{"compound": "MnP-type NiSi with Ni substituted on Si sites at the (101) twin boundary", "system": "one antisite atom per 1.01 nm²", "method": "r2SCAN", "remark": "not checked against measurements; the antisite atom relaxes over 1 Å off that site", "segregation energy from a substitutional site in bulk NiSi (negative if bound) (most stable site) [eV]": -0.28}
{"compound": "Si substituting for Ni at the coincidence interface of Pnma NiSi(010) with two sheets of graphene", "system": "substituting for Ni 1.9 Å from the interface plane, one antisite atom per 1.13 nm², matched at 4:21 surface cells, rotated by 12.6°, graphene strained by 2.4% and 1%", "method": "r2SCAN+rVV10", "remark": "not checked against measurements; an idealized interface, with no sites tried inside the graphene", "segregation energy from a substitutional site in bulk NiSi (negative if bound) [eV]": -1.94}